First-principles data

HSE06 on r2SCAN geometries predicts that slip by 1/6[11-2] on (111) in Si [Fd-3m] (in the glide set, under 2% compressive biaxial strain in the plane) (remark: not checked against measurements) has a unstable stacking fault energy (relaxed only along the normal) of 2064 mJ/m² and a fault energy after the whole slip (relaxed only along the normal) of 26.6 mJ/m². RPBE on r2SCAN geometries gives slip by [100] on (001) in CoSi$_{2}$ [Fm$\bar{3}$m, No. 225] (between atomic planes 1.30 Å apart, under 2% tensile biaxial strain in the plane) (remark: not checked against measurements) a unstable stacking fault energy (also relaxed sideways) of 1547 mJ/m². LDA on r2SCAN geometries gives slip by 1/2[110] on (001) in ZnS [F$\bar{4}$3m, No. 216] (between atomic planes 1.35 Å apart) (remark: not checked against measurements) a unstable stacking fault energy (relaxed only along the normal) of 1991 mJ/m². LDA on r2SCAN geometries gives slip by 1/2[1-10] on (110) in Au [Fm-3m] (remark: not checked against measurements) a unstable stacking fault energy (relaxed only along the normal) of 403 mJ/m².